Simulation summary

PBE0@PBE run on α-silver antimony sulfide (space group C2/c), +1.5% strain along the [001] axis, no transverse cell relaxation finished: calculated smallest direct gap = 3.010 eV [experiment: unstrained AgSbS2 (miargyrite, C2/c): band gap = 1.7 eV]
PBEsol0 run on CaZn₂P₂ (space group P-3m1), -2% equibiaxial strain in (0001) finished: calculated smallest direct gap = 2.738 eV